Simulation summary

Crystal, Symmetry, Case, Functional, Remark, Result
orthorhombic Y₂Ir₂Sn, "Immm, #71", -, r2SCAN+rVV10, -, mean atomic volume 21 Å3/atom
Ga3AlN4, Pm, -, DFT-r2SCAN, -, highest principal lattice thermal conductivity (LTC) at room temperature from an r2SCAN phonon BTE calculation 164.84 W/mK
orthorhombic Ti₂Si₃, "Fmmm, #69", (001) surface plane, DFT-r2SCAN, -, surface energy 1.6 J/m²
orthorhombic Sc₅Rh₂In₄, "Pbam, #55", -, "r2SCAN, from the optical spectrum", -, Drude plasma frequency 3.07 eV
triclinic V₂Si₂O₇, "P1̄, #2", -, "r2SCAN+U, with HSE06's ε∞", -, ε(0) 9
orthorhombic calcium hafnate, -, -, "G0W0@r2SCAN, with spin-orbit coupling where it matters, at 300 K", -, hole DOS effective mass (G0W0) 2.09 m0
cubic LiSc₂Ir, "Fm3̄m, #225", -, DFT-r2SCAN, -, density 6.93 g/cm3; E_hull (compound itself excluded from the hull) -29 meV/atom; atomisation energy per atom 4.87 eV atom⁻¹; density of states at the Fermi level 0.59 per eV per atom
Cd5SeS4, Cmc21, "wavelength: 850, thickness: 600, diameter: 5, bias: 1.2, gap: HSE06, bands: hse06", "a photodiode's simulation (drift-diffusion, with HSE06's gap and carriers and r2SCAN+rVV10's spectrum)", "for evenly absorbed light, since the calculation absorbs none", photodiode 3 dB bandwidth 7.06 GHz; saturation current density J_sat 1912.2 A/cm²